DFT results

optB88-vdW gives C6Al2Cl10N2S4 (P-1) (at a pressure of 6 GPa) a computed direct band gap of 0.996 eV.
TPSS predicts that double perovskite Sr2AlTaO6 (Fm-3m) (-1% uniaxial strain along [110]) has a computed direct band gap of 3.746 eV.
r²SCANh gives MgSnSi2O6 (R-3) a computed direct band gap of 3.703 eV.
revPBE0 gives ordered Cs0.5K2.5P (P3m1) a computed direct band gap of 1.600 eV.